Computed values

Calculations on Mo(CO)6 adsorbed on a full inhibitor layer of butanoic acid (bound by nPrCOOH + OH* → C4H7O2* + H2O; 3.4 per nm²) on amorphous SiO2 with 4.1 OH per nm² (1.45 nm² cell) with transition-state theory on r²SCAN+rVV10 (remark: not checked against measurements; one patch of a glass that a learned potential made; the slab has a lower form; with estimated vibrations) yield a molecular desorption activation energy from the local Arrhenius slope at 250 °C of 0.43 eV, a base-10 logarithm of the Arrhenius A factor for non-dissociative desorption in s⁻¹ at 250 °C of 16.4, a log10 of the rate coefficient for molecular desorption in s⁻¹ at 150 °C of 11.3, a log10 of the rate coefficient for molecular desorption in s⁻¹ at 250 °C of 12.3 and a log10 of the rate coefficient for molecular desorption in s⁻¹ at 350 °C of 12.9.

With transition-state theory on rev-vdW-DF2//r²SCAN+rVV10, we obtain for tetrakis(dimethylamido)hafnium adsorbed on a full inhibitor layer of ethanol (bound by EtOH → C2H5O* + ½ H2; 4.2 per nm²), less one molecule per cell, on Pt(111) (clean surface) (1.67 nm² cell) (remark: not checked against measurements; with estimated vibrations) a molecular desorption activation energy from the local Arrhenius slope at 250 °C of 1.16 eV, a log10 of the rate coefficient for molecular desorption in s⁻¹ at 150 °C of 9.1 and a log10 of the rate coefficient for molecular desorption in s⁻¹ at 250 °C of 11.8.

Calculations on (cyclopentadienyl)tris(dimethylamido)hafnium adsorbed on amorphous Si2N2O surface terminated with 1.7 NH2, 3.4 OH and 3.4 NH groups per nm² (1.18 nm² cell) with transition-state theory on rev-vdW-DF2//r²SCAN+rVV10 (remark: not checked against measurements; one patch of a glass that a learned potential made; the slab has a lower form) yield a molecular desorption activation energy from the local Arrhenius slope at 250 °C of 0.78 eV, a log10 of the rate coefficient for molecular desorption in s⁻¹ at 150 °C of 10.2 and a log10 of the rate coefficient for molecular desorption in s⁻¹ at 250 °C of 12.0.

With transition-state theory on r²SCAN+rVV10, we obtain for bis(ethylbenzene)molybdenum adsorbed on a full inhibitor layer of acetylacetone (enol) (bound by Hacac + NH2* → C5H7O2* + NH3; 3.4 per nm²), less one molecule per cell, on amorphous Si3N4 with 4.3 NH2 and 4.3 NH per nm² (1.16 nm² cell) (remark: not checked against measurements; crowded by its periodic images; one patch of a glass that a learned potential made; the slab has a lower form; with estimated vibrations) a molecular desorption activation energy from the local Arrhenius slope at 250 °C of 0.83 eV, a base-10 logarithm of the Arrhenius A factor for non-dissociative desorption in s⁻¹ at 250 °C of 18.4, a log10 of the rate coefficient for molecular desorption in s⁻¹ at 150 °C of 8.5, a log10 of the rate coefficient for molecular desorption in s⁻¹ at 250 °C of 10.5 and a log10 of the rate coefficient for molecular desorption in s⁻¹ at 350 °C of 11.7.

With transition-state theory on rev-vdW-DF2//r²SCAN+rVV10, we obtain for WF6 adsorbed on a full inhibitor layer of butanethiol (bound by BuSH → C4H9S* + ½ H2; 5.6 per nm²), less one molecule per cell, on clean TiN(100) surface (1.78 nm² cell) (remark: not checked against measurements; it binds more strongly between the inhibitors; the reference layer relaxed to a lower form; with estimated vibrations) a molecular desorption activation energy from the local Arrhenius slope at 400 °C of 0.33 eV, a log10 of the rate coefficient for molecular desorption in s⁻¹ at 250 °C of 12.3 and a log10 of the rate coefficient for molecular desorption in s⁻¹ at 400 °C of 13.0.

Calculations on MoOCl4 adsorbed on a full inhibitor layer of butanal (bound by butanal → C4H7O* + ½ H2; 5.9 per nm²), less one molecule per cell, on Mo(110) (clean surface) (1.54 nm² cell) with transition-state theory on optB88-vdW//r²SCAN+rVV10 (remark: not checked against measurements; it binds more strongly between the inhibitors; the adsorbed precursor is ionized, so this holds only at about one per cell; with estimated vibrations) yield a molecular desorption activation energy from the local Arrhenius slope at 400 °C of 1.67 eV, a log10 of the rate coefficient for molecular desorption in s⁻¹ at 250 °C of 0.5, a log10 of the rate coefficient for molecular desorption in s⁻¹ at 400 °C of 4.1 and a log10 of the rate coefficient for molecular desorption in s⁻¹ at 550 °C of 6.4.

Calculations on pentakis(dimethylamido)tantalum adsorbed on a full inhibitor layer of bis(dimethylamino)dimethylsilane (bound by SiMe2(NMe2)2 → SiC6H17N2* + ½ H2; 1.9 per nm²), less one molecule per cell, on Ru(0001) (clean surface) (1.57 nm² cell) with transition-state theory on optB88-vdW//r²SCAN+rVV10 (remark: not checked against measurements; with estimated vibrations) yield a molecular desorption activation energy from the local Arrhenius slope at 250 °C of 1.30 eV, a log10 of the rate coefficient for molecular desorption in s⁻¹ at 150 °C of 4.2, a log10 of the rate coefficient for molecular desorption in s⁻¹ at 250 °C of 7.1 and a log10 of the rate coefficient for molecular desorption in s⁻¹ at 350 °C of 9.1.

With transition-state theory on rev-vdW-DF2//r²SCAN+rVV10, we obtain for tetrakis(dimethylamido)titanium adsorbed on a full inhibitor layer of (dimethylamino)trimethylsilane (bound by SiMe3(NMe2) + H* → SiC3H9* + C2H7N; 3.4 per nm²), less one molecule per cell, on a-TiO2 (4.1 OH/nm²) (1.46 nm² cell) (remark: not checked against measurements; one patch of a glass that a learned potential made; with estimated vibrations) a molecular desorption activation energy from the local Arrhenius slope at 250 °C of 0.61 eV, a log10 of the rate coefficient for molecular desorption in s⁻¹ at 150 °C of 11.5 and a log10 of the rate coefficient for molecular desorption in s⁻¹ at 250 °C of 13.0.

Calculations on (dimethylamino)trimethylsilane adsorbed on hydroxylated (0001) surface of hexagonal La2O3 with 10.0 OH groups per nm² (1.20 nm² cell) with transition-state theory on rev-vdW-DF2//r²SCAN+rVV10 (remark: not checked against measurements; the slab has a lower form; the surface has many forms, and lower ones may exist) yield a molecular desorption activation energy from the local Arrhenius slope at 250 °C of 0.56 eV, a log10 of the rate coefficient for molecular desorption in s⁻¹ at 150 °C of 11.3 and a log10 of the rate coefficient for molecular desorption in s⁻¹ at 250 °C of 12.6.

With transition-state theory on rev-vdW-DF2//r²SCAN+rVV10, we obtain for H2O adsorbed on a full inhibitor layer of acetic acid (bound by AcOH + OH* → C2H3O2* + H2O; 3.9 per nm²) on a-Ta2O5 (4.7 OH/nm²) (1.27 nm² cell) (remark: r2SCAN+rVV10 missed its lab check on layers' densities and losses; includes a rearrangement of the surface; one patch of a glass that a learned potential made; the reference surface relaxed to a lower form; the slab has a lower form) a molecular desorption activation energy from the local Arrhenius slope at 250 °C of 0.95 eV, a log10 of the rate coefficient for molecular desorption in s⁻¹ at 150 °C of 6.0, a log10 of the rate coefficient for molecular desorption in s⁻¹ at 250 °C of 8.2, a log10 of the rate coefficient for molecular desorption in s⁻¹ at 350 °C of 9.7 and a log10 of the rate coefficient for molecular desorption in s⁻¹ at 450 °C of 10.7.

Calculations on pyridine adsorbed on Cu2O(100) with 5.6×10¹⁴ cm⁻² bridging OH (copper native oxide model) (1.43 nm² cell) with transition-state theory on HSE06-D3(BJ)//r²SCAN+rVV10 (remark: not checked against measurements) yield a molecular desorption activation energy from the local Arrhenius slope at 250 °C of 0.68 eV, a log10 of the rate coefficient for molecular desorption in s⁻¹ at 150 °C of 8.1, a log10 of the rate coefficient for molecular desorption in s⁻¹ at 250 °C of 9.6, a log10 of the rate coefficient for molecular desorption in s⁻¹ at 350 °C of 10.7 and a log10 of the rate coefficient for molecular desorption in s⁻¹ at 450 °C of 11.4.

Calculations on (diisopropylamino)silane adsorbed on W(110) (clean surface) (1.13 nm² cell) with transition-state theory on rev-vdW-DF2//r²SCAN+rVV10 (remark: this method missed its lab check on desorption) yield a molecular desorption activation energy from the local Arrhenius slope at 250 °C of 3.14 eV, a log10 of the rate coefficient for molecular desorption in s⁻¹ at 150 °C of -18.4, a log10 of the rate coefficient for molecular desorption in s⁻¹ at 250 °C of -11.2, a log10 of the rate coefficient for molecular desorption in s⁻¹ at 350 °C of -6.4 and a log10 of the rate coefficient for molecular desorption in s⁻¹ at 450 °C of -2.9.

With transition-state theory on rev-vdW-DF2//r²SCAN+rVV10, we obtain for dimethylbis(methylcyclopentadienyl)hafnium adsorbed on a full inhibitor layer of acetic acid (bound by AcOH + OH* → C2H3O2* + H2O; 6.7 per nm²) on a-HfO2 (6.7 OH/nm²) (1.19 nm² cell) (remark: not checked against measurements; one patch of a glass that a learned potential made; with estimated vibrations) a molecular desorption activation energy from the local Arrhenius slope at 250 °C of 0.62 eV, a log10 of the rate coefficient for molecular desorption in s⁻¹ at 150 °C of 10.9 and a log10 of the rate coefficient for molecular desorption in s⁻¹ at 250 °C of 12.3.

With transition-state theory on r²SCAN+rVV10, we obtain for GeCl4 adsorbed on adsorbate-free Si(100) with p(2×2) dimer buckling (1.18 nm² cell) (remark: a lower, reacted state exists) a molecular desorption activation energy from the local Arrhenius slope at 250 °C of 0.34 eV, a base-10 logarithm of the Arrhenius A factor for non-dissociative desorption in s⁻¹ at 250 °C of 15.7, a log10 of the rate coefficient for molecular desorption in s⁻¹ at 150 °C of 11.6, a log10 of the rate coefficient for molecular desorption in s⁻¹ at 250 °C of 12.4 and a log10 of the rate coefficient for molecular desorption in s⁻¹ at 350 °C of 12.9.

Calculations on tetrakis(dimethylamido)hafnium adsorbed on a full inhibitor layer of acetylacetone (enol) (bound by Hacac → C5H7O2* + ½ H2; 2.7 per nm²), less one molecule per cell, on Cu(111) (clean surface) (1.48 nm² cell) with transition-state theory on optB88-vdW//r²SCAN+rVV10 (remark: not checked against measurements; the inhibitors move aside, over an unknown barrier; with estimated vibrations) yield a molecular desorption activation energy from the local Arrhenius slope at 250 °C of 1.10 eV, a log10 of the rate coefficient for molecular desorption in s⁻¹ at 150 °C of 9.2 and a log10 of the rate coefficient for molecular desorption in s⁻¹ at 250 °C of 11.7.

Calculations on pentakis(dimethylamido)tantalum adsorbed on amorphous Al2O3 with 7.2 OH per nm² (1.11 nm² cell) with transition-state theory on ωB97M-V//r²SCAN+rVV10 (remark: not checked against measurements; crowded by its periodic images; includes a rearrangement of the surface; one patch of a glass that a learned potential made; the slab has a lower form) yield a molecular desorption activation energy from the local Arrhenius slope at 250 °C of 1.72 eV, a log10 of the rate coefficient for molecular desorption in s⁻¹ at 150 °C of 1.7, a log10 of the rate coefficient for molecular desorption in s⁻¹ at 250 °C of 5.6, a log10 of the rate coefficient for molecular desorption in s⁻¹ at 350 °C of 8.3 and a log10 of the rate coefficient for molecular desorption in s⁻¹ at 450 °C of 10.2.

With transition-state theory on ωB97M-V//r²SCAN+rVV10, we obtain for tetraisopropoxohafnium adsorbed on amorphous WO3 with an OH density of 4.1 nm⁻², as a model of native W oxide (1.46 nm² cell) (remark: not checked against measurements; one patch of a glass that a learned potential made) a molecular desorption activation energy from the local Arrhenius slope at 250 °C of 2.31 eV, a log10 of the rate coefficient for molecular desorption in s⁻¹ at 150 °C of -4.5, a log10 of the rate coefficient for molecular desorption in s⁻¹ at 250 °C of 0.8, a log10 of the rate coefficient for molecular desorption in s⁻¹ at 350 °C of 4.4 and a log10 of the rate coefficient for molecular desorption in s⁻¹ at 450 °C of 6.9.

With transition-state theory on ωB97M-V//r²SCAN+rVV10, we obtain for HfI4 adsorbed on hydroxylated m-ZrO2(-111) surface (4.5 bridging OH/nm²) (1.33 nm² cell) (remark: not checked against measurements; includes a rearrangement of the surface) a molecular desorption activation energy from the local Arrhenius slope at 250 °C of 3.56 eV, a log10 of the rate coefficient for molecular desorption in s⁻¹ at 150 °C of -24.6, a log10 of the rate coefficient for molecular desorption in s⁻¹ at 250 °C of -16.5, a log10 of the rate coefficient for molecular desorption in s⁻¹ at 350 °C of -11.0 and a log10 of the rate coefficient for molecular desorption in s⁻¹ at 450 °C of -7.0.